Calculated properties

| Formula | Space group | Theory | Resistivity–MFP product [10⁻¹⁶ Ω m²] | Best-axis ρλ product [10⁻¹⁶ Ω m²] | ρλ figure of merit along the least favorable axis [10⁻¹⁶ Ω m²] | Transport spin polarization (negative if minority spins dominate) [%] |
|---|---|---|---|---|---|---|
| Ru16TaSi15 | Fm-3m, no. 225 | r2SCAN meta-GGA | 25.5 | 25.5 | 25.5 | 0.00 |